Simulation summary

When LaAl6 (space group P4/nbm) is calculated with GGA-PBEsol, the density of states N(E) averaged over approximately EF ± 0.4 eV is 0.308 states/eV per atom.
We ran GGA-PBEsol on L10 iron palladium (space group P4/mmm) (spin polarization neglected) and found that its density of states N(E) averaged over approximately EF ± 0.4 eV is 2.193 states/eV per atom and its ΔE relative to the FM-initialized calculation is 730.9 meV per Fe atom.
When tungsten molybdenum rhenium sulfide (W2MoReS8) (space group Imm2) (uniaxial strain ε = -1.2% along [100]) is calculated with optB88-vdW, the density of states N(E) averaged over approximately EF ± 0.4 eV is 0.231 states/eV per atom, the strain-induced change in total energy is 1.213 meV per atom and the axial stress under uniaxial loading (tensile positive) is -1.942 GPa.
When TiMo3S8 (space group P-6m2) is calculated with PBE+D3(BJ), the density of states N(E) averaged over approximately EF ± 0.4 eV is 0.132 states/eV per atom.
When cobalt nickel silicide (Co2Ni3Si10) (space group Immm) (sheared by +1.5% between the [100] and [001] axes) is calculated with MS2, the density of states N(E) averaged over approximately EF ± 0.4 eV is 0.166 states/eV per atom.
When ordered Al0.5In0.5As (space group P3m1) is calculated with GGA-PBEsol, the density of states N(E) averaged over approximately EF ± 0.4 eV is 0.221 states/eV per atom.
When ordered Sn1.5Ge0.5C (space group P3m1) is calculated with SCAN, the density of states N(E) averaged over approximately EF ± 0.4 eV is 0.201 states/eV per atom.
When La-123 (space group Pmmm) is calculated with GGA-PBE (remark: doubtful), the density of states N(E) averaged over approximately EF ± 0.4 eV is 0.370 states/eV per atom.
We ran WC on molybdenum chromium boride (MoCrB4) (space group P6/mmm) (uniaxial strain ε = +2.25% along [1-100]) and found that its density of states N(E) averaged over approximately EF ± 0.4 eV is 0.472 states/eV per atom and its maximum spin magnetic moment on a single atom is 1.879 Bohr magnetons.
We ran DFT-LDA on titanium niobium nitride (Ti2NbN3) (space group C2/m) (ordering with C2/m symmetry, 50% of pairs unlike) and found that its density of states N(E) averaged over approximately EF ± 0.4 eV is 0.422 states/eV per atom.
We ran SCAN on hafnium titanium carbide (Hf2TiC3) (space group P2/m) (-3.6% (001) biaxial strain) and found that its density of states N(E) averaged over approximately EF ± 0.4 eV is 0.126 states/eV per atom.
We ran PW91 on Lu2CoGa8 intermetallic (space group P4/mmm) and found that its density of states N(E) averaged over approximately EF ± 0.4 eV is 0.353 states/eV per atom.
When niobium chromium oxide (Nb3CrO8) (space group Immm) is calculated with DFT-LDA, the density of states N(E) averaged over approximately EF ± 0.4 eV is 0.372 states/eV per atom, the spin polarisation in the vicinity of the Fermi level is -30.19 % and the maximum spin magnetic moment on a single atom is 2.533 Bohr magnetons.
We ran GGA-PBE on As6Bi5Sb (space group Cm) (cell parameters taken from Sn5SbAs6) and found that its density of states N(E) averaged over approximately EF ± 0.4 eV is 0.277 states/eV per atom.
When rutile VO2 (space group P42/mnm) (spins alternating (110) planes) is calculated with GGA-PBE, the density of states N(E) averaged over approximately EF ± 0.4 eV is 0.697 states/eV per atom, the maximum spin magnetic moment on a single atom is 0.887 Bohr magnetons and the ΔE with respect to the FM-initialized state is 73.86 meV per V atom.
When AsMg2O5 (space group Pnnm) is calculated with GGA-PBEsol (remark: doubtful), the density of states N(E) averaged over approximately EF ± 0.4 eV is 0.479 states/eV per atom.
When Mo3SnS8 (space group P-6m2) is calculated with DFT-LDA, the density of states N(E) averaged over approximately EF ± 0.4 eV is 0.087 states/eV per atom.
When Y3Pd4 intermetallic (space group R-3) (under 1 GPa) is calculated with GGA-PBE, the density of states N(E) averaged over approximately EF ± 0.4 eV is 0.521 states/eV per atom.
When Nb3S7SeW (space group P3m1) (+0.5% (0001) biaxial strain) is calculated with GFN1-xTB (tight binding), the density of states N(E) averaged over approximately EF ± 0.4 eV is 0.761 states/eV per atom, the strain-induced change in total energy is 0.489 meV per atom and the direction-averaged in-plane stress σip (positive for tension) is 0.740 GPa.
When C2SiTa (space group P3m1) is calculated with GGA-PBEsol, the density of states N(E) averaged over approximately EF ± 0.4 eV is 0.358 states/eV per atom.
When Ni9Pt2Pd intermetallic (space group P4/mmm) is calculated with DFT-LDA, the density of states N(E) averaged over approximately EF ± 0.4 eV is 1.491 states/eV per atom, the spin polarisation in the vicinity of the Fermi level is -51.40 % and the maximum spin magnetic moment on a single atom is 0.698 Bohr magnetons.
When WRu intermetallic (space group Imma) is calculated with GGA-PBEsol, the density of states N(E) averaged over approximately EF ± 0.4 eV is 0.852 states/eV per atom and the energy relative to the ordered R-3m structure is -50.99 meV per atom.
When vanadium tin telluride (VSnTe4) (space group P3m1) (ferromagnetic configuration) is calculated with DFT-LDA, the density of states N(E) averaged over approximately EF ± 0.4 eV is 0.776 states/eV per atom, the spin polarisation in the vicinity of the Fermi level is 46.29 % and the maximum spin magnetic moment on a single atom is 1.622 Bohr magnetons.
When Hf3NbFe8 intermetallic (space group P3m1) is calculated with GGA-PBE, the density of states N(E) averaged over approximately EF ± 0.4 eV is 1.025 states/eV per atom, the spin polarisation in the vicinity of the Fermi level is -8.46 % and the maximum spin magnetic moment on a single atom is 1.761 Bohr magnetons.
When FeZn13 intermetallic (space group C2/m) is calculated with LDA (VWN), the density of states N(E) averaged over approximately EF ± 0.4 eV is 0.301 states/eV per atom.
When Li9Ge4 (space group P63/mmc) (+2.25% shear strain between [1-100] and [11-20]) is calculated with GGA-PBE, the density of states N(E) averaged over approximately EF ± 0.4 eV is 0.206 states/eV per atom, the strain-induced change in total energy is 0.659 meV per atom and the shear stress component is 0.634 GPa.
When BiO10P2Ta (space group Pm) (cell parameters taken from TaBiV2O10) is calculated with GGA-PBE (remark: doubtful), the density of states N(E) averaged over approximately EF ± 0.4 eV is 0.335 states/eV per atom.
When GeMoS4 (space group Imma) is calculated with GGA-PBE, the density of states N(E) averaged over approximately EF ± 0.4 eV is 0.451 states/eV per atom.
We ran GGA-PBE on Ir5Co3Al8 intermetallic (space group Amm2) (+2% biaxial strain in (100), no Poisson relaxation) and found that its density of states N(E) averaged over approximately EF ± 0.4 eV is 0.323 states/eV per atom.
We ran DFT-LDA on Hf2WVO8 (space group Cmmm) and found that its density of states N(E) averaged over approximately EF ± 0.4 eV is 0.547 states/eV per atom, its spin polarisation in the vicinity of the Fermi level is 41.19 % and its maximum spin magnetic moment on a single atom is 1.861 Bohr magnetons.
When manganese tetraboride (space group Pnnm) (ferromagnetic configuration) is calculated with revPBE, the density of states N(E) averaged over approximately EF ± 0.4 eV is 0.199 states/eV per atom, the spin polarisation in the vicinity of the Fermi level is -2.59 % and the maximum spin magnetic moment on a single atom is 0.599 Bohr magnetons.
When NbSn2 intermetallic (space group Fddd) (uniaxial strain ε = -2.4% along [001]) is calculated with DFT-LDA, the density of states N(E) averaged over approximately EF ± 0.4 eV is 0.517 states/eV per atom.